r2SCAN on r2SCAN+rVV10 geometries predicts that a surface O atom (bonded to Hf, and to Zr of the adsorbate; 0.3 Å above the adsorbate-free surface's top heavy atom) beside the adsorbed product of the step O-H* + O-Zr(C5H5)(NMe2)2* → (O)2Zr(C5H5)(NMe2)* + HNMe2 (earlier: ZrCp(NMe2)3 binds at O-H and loses NMe2 as HNMe2) on hydroxylated monoclinic HfO2(-111), with 2.3 terminal OH and 2.3 bridging OH per nm² (coverage 0.76 per nm²) (remark: the product may have lower forms) has a Bader charge on O in the ground state of -1.21 e and a final-state Bader charge of O, including the core-hole charge of -0.74 e. DFT-r2SCAN predicts that a zirconium dopant on a lanthanum site neighboring an interstitial hydrogen atom in hexagonal lanthanum(III) oxide [P-3m1, No. 164] (defect charge of -2) has a net Bader charge of one oxygen atom located 0.4 Å from the centre of the defect of -1.38 e, a net Bader charge of one lanthanum atom located 2.2 Å from the centre of the defect of 2.05 e, a net Bader charge of one lanthanum atom located 2.4 Å from the centre of the defect of 2.07 e, a net Bader charge of one lanthanum atom located 2.5 Å from the centre of the defect of 2.07 e, a net Bader charge of one oxygen atom located 2.5 Å from the centre of the defect of -1.38 e and an O Bader charge averaged over 2 atoms located 2.9 Å from the center of the defect of -1.36 e.